First-principles data

According to MACE-MPA-0+D3(BJ) (machine-learned potential), a neutral H interstitial in bixbyite In2O3 [Ia-3] (40-atom cell, O-rich) has a formation energy E_f of -0.10 eV.
At the LDA level, chlorine at the tellurium position (site 2 of 4) in Sb2SeTe2 [P1] (site fraction 1/12) shows a calculated HOMO-LUMO gap of 0.000 eV.
According to MACE-MPA-0+D3(BJ) (machine-learned potential), thortveitite-type Y2Si2O7 (110) (t_film = 10.8 Å) has a surface energy σ of 1.24 J/m^2.
According to MACE-MPA-0 (machine-learned potential), Mg2Zn2SnGe3O12 [R3] has a bulk modulus B0 of 155 GPa.
At the LDA level, ordered PbS0.5Se0.5 (11-20) [R-3m] (t_film = 8.6 Å) shows a valence band maximum below the vacuum level of 4.94 eV.
According to LDA, the (110) surface of zinc-blende AlP [F-43m] (5.8 Å film) has an electron affinity of 5.37 eV.
At the PBEsol level, chlorine at the oxygen position (site 1 of 8) in ordered Zr0.25Ti0.75O2 [Cm] (site fraction 1/24) shows an energy of substitution of 3.02 eV.
At the HSE06@PBE level, Si2GeN4 (010) [P21/m] (t_film = 7.4 Å) shows a calculated direct gap Eg,dir of 2.338 eV.
At the PBE level, V substituting for Nb in Ta3NbC4 [Pm-3m] (1 in 4) shows a lattice constant a of 4.461 Å, an average nearest-neighbor distance at the 6-coordinate dopant site of 2.189 Å and a per-atom volume change ΔV/V0 of -1.038 %.
According to r2SCAN, Na2SrGeS4 [I-42m] (remark: doubtful: the cell is unstable against strain in DFT) has a C11 of 69.80 GPa, a C12 of 11.78 GPa, a C13 of 21.10 GPa, a C33 of 61.75 GPa and a C44 of 12.27 GPa.
At the PBEsol level, FeNiB2 (110) [Amm2] (t_film = 4.1 Å) shows a surface energy σ of 2.29 J/m^2.
According to PBE, YNbO4 (001) [P2/c] (t_film = 10.6 Å) has a valence band maximum below the vacuum level of 7.19 eV.